DFT results

HSE06 hybrid DFT predicts that HfMoFe4 (F-43m) has a DOS within ~0.4 eV of E_F of 0.448 states/eV per atom, an electron spin polarization in an energy window around E_F of 52.56 % and a largest local spin magnetic moment μ_spin of 2.919 μ_B. DFT (PBEsol) predicts that Pd4Bi4Te3Se (R3) has a DOS within ~0.4 eV of E_F of 0.425 states/eV per atom and an enthalpy of mixing ΔH_mix from the P213 end members PdBiSe and PdBiTe of 8.374 meV/atom. DFT (PBEsol) gives TiPt5Au3 (Imm2) a DOS within ~0.4 eV of E_F of 0.584 states/eV per atom and an enthalpy of mixing ΔH_mix from the I4/mmm end members TiPt8 and TiAu8 of 12.91 meV/atom. HISS gives Pb substituting for Ta (site 1 of 2) in HfTa2MoC3 (R3m) (1 in 8) a DOS within ~0.4 eV of E_F of 0.119 states/eV per atom. HSE06 hybrid DFT gives P substituting for Te in Co2PtTe4 (I41/amd) (1 in 16) a DOS within ~0.4 eV of E_F of 0.323 states/eV per atom. r²SCAN+D3(BJ) predicts that a v_{Sb}^{0} center in Ti6VSb2 (P-62m) (27-atom cell) has a DOS within ~0.4 eV of E_F of 1.020 states/eV per atom. HSE06 hybrid DFT gives a Li_{Ta} center in beta-Ta2N (1 in 18) a DOS within ~0.4 eV of E_F of 0.240 states/eV per atom. r²SCAN+D3(BJ)-ATM predicts that a V_{Zr}^{0} center in Y3Zr2N4 (P-3m1) (36-atom cell) has a DOS within ~0.4 eV of E_F of 0.414 states/eV per atom. GFN1-xTB (tight binding) gives a neutral Si vacancy (site 6 of 6) in Ge5Si9C2 (Pmm2) (32-atom cell) a DOS within ~0.4 eV of E_F of 0.393 states/eV per atom. r²SCAN+rVV10 predicts that P substituting for Ge (site 14 of 14) in SnGe7 (Pm) (3.57% P) has a DOS within ~0.4 eV of E_F of 0.135 states/eV per atom. vdW-DF2 gives Nb4Ru (P-1) a DOS within ~0.4 eV of E_F of 0.822 states/eV per atom. r²SCAN-L gives V3Te (Pm-3n) a DOS within ~0.4 eV of E_F of 0.665 states/eV per atom. MS0 gives a Pt_{Ni} center in Cr3Ni (Pm-3n) (1 in 8) a DOS within ~0.4 eV of E_F of 1.319 states/eV per atom. MS2 predicts that a V_{Ag}^{0} center in Ba2Mg3Ag (R-3m) (24-atom cell) has a DOS within ~0.4 eV of E_F of 0.879 states/eV per atom. SG4 predicts that a V_{Ni}^{0} center in TiNbNi (Ima2) (24-atom cell) has a DOS within ~0.4 eV of E_F of 1.184 states/eV per atom. HSE06 hybrid DFT predicts that FePtPd6Ni8 (Cmmm) has a DOS within ~0.4 eV of E_F of 0.293 states/eV per atom, an electron spin polarization in an energy window around E_F of -33.75 % and a largest local spin magnetic moment μ_spin of 3.554 μ_B. HSE06 hybrid DFT predicts that an O_{i}^{0} center in Mg7Au (Fm-3m) (64-atom cell) (remark: doubtful) has a DOS within ~0.4 eV of E_F of 0.408 states/eV per atom. HSE06 hybrid DFT gives a V_{Ca}^{0} center in CsCl-type CaPd (Pm-3m) (32-atom cell) a DOS within ~0.4 eV of E_F of 0.338 states/eV per atom. HSE06 hybrid DFT predicts that a neutral Pd-on-Au antisite (12-fold site) in La2Pd2Au3 (C2/m) (28-atom cell) has a DOS within ~0.4 eV of E_F of 0.374 states/eV per atom. HSE06 hybrid DFT gives a Ca_{Ga} center in B2 CoGa (25% Ca) a DOS within ~0.4 eV of E_F of 0.230 states/eV per atom. HSE06 hybrid DFT predicts that a neutral Si vacancy (next to 5 Pt, 2 Si and 1 Ti) in TiPt3Si3Ge (Pm) (32-atom cell) has a DOS within ~0.4 eV of E_F of 0.266 states/eV per atom. r2SCAN meta-GGA gives CoPt3Cu5 (Fmm2) a DOS within ~0.4 eV of E_F of 0.476 states/eV per atom, an electron spin polarization in an energy window around E_F of -24.52 %, a largest local spin magnetic moment μ_spin of 2.166 μ_B and an enthalpy of mixing ΔH_mix from the I4/mmm end members Co4Cu5 and Pt4Cu5 of -50.85 meV/atom. OFR2 gives Nb6InS8 (P3) a DOS within ~0.4 eV of E_F of 0.329 states/eV per atom. HSEsol gives CoPt2 (P-62m) (remark: doubtful: the run may have ended in a false, metastable or unconverged electronic or spin state) a DOS within ~0.4 eV of E_F of 0.384 states/eV per atom, an electron spin polarization in an energy window around E_F of -39.92 % and a largest local spin magnetic moment μ_spin of 2.465 μ_B. DFT (PBEsol) gives a Si_{Cu}^{0} center in ScRhCuSi2 (I-4m2) (25-atom cell) a DOS within ~0.4 eV of E_F of 0.499 states/eV per atom. DFT-LDA gives MgHgCu8P4 (C2/m) (remark: doubtful: the cells may differ in a second way, such as a distortion that only some of them made, so their differences needn't come from the stated change) a DOS within ~0.4 eV of E_F of 0.235 states/eV per atom. HISS gives CsCl-type FeSi (remark: doubtful) a DOS within ~0.4 eV of E_F of 0.047 states/eV per atom. r2SCAN meta-GGA gives an In_{Rh} center in SrRhPF (P4/nmm) (1 in 8) a DOS within ~0.4 eV of E_F of 0.352 states/eV per atom. HSE06 hybrid DFT gives TaMo2 (I4/mmm) a DOS within ~0.4 eV of E_F of 0.372 states/eV per atom. r²SCAN+SOC predicts that a Ge_{Rh}^{0} center in LaRh2GaGe (I4mm) (25-atom cell) has a DOS within ~0.4 eV of E_F of 0.531 states/eV per atom. r2SCAN meta-GGA gives Sr3CaPd2Ni2As8 (Cm) a DOS within ~0.4 eV of E_F of 0.368 states/eV per atom and an enthalpy of mixing ΔH_mix from the Amm2 end members Sr2PdNiAs4 and Ca2PdNiAs4 of 6.061 meV/atom. DFT (PBEsol) gives a Ru_{Nb} center in NbCo2 (Fd-3m) (1 in 8) a DOS within ~0.4 eV of E_F of 1.486 states/eV per atom, an electron spin polarization in an energy window around E_F of -6.52 % and a largest local spin magnetic moment μ_spin of 0.235 μ_B.